First-principles data

When the reaction O-H* + SiMe3(OMe) + H2O → O-SiMe3* + MeOH + H2O (first ligand exchange) on α-cristobalite SiO2(101) with 4.9 single silanols per nm² (1.63 nm² cell) is calculated with ωB97M-V//r2SCAN+rVV10 (remark: r2SCAN+rVV10 missed its lab check on barriers), the activation barrier (from the adsorbed state) is 1.46 eV, the transition-state energy (relative to the separated reactants) is -0.04 eV and the reverse barrier (from the adsorbed products) is 1.45 eV.
We ran HSE06-D3(BJ)//r2SCAN+rVV10 with a ωB97M-V cluster correction on the etch step (*Si)GeH3 + H2O(g) → *SiH + GeH3(OH)(g) (H2O breaking the last Ge-Si back bond) on Si(111):H (1 H per top Si) (simulation box with 1.15 nm² in-plane area) (remark: r2SCAN+rVV10 missed its lab check on barriers) and found that its activation barrier (from the adsorbed state) is 1.92 eV, its transition-state energy (relative to the separated reactants) is 1.81 eV, its reverse barrier (from the adsorbed products) is 1.63 eV and its overall barrier (largest rise from any state to a later one, desorption included) is 1.92 eV.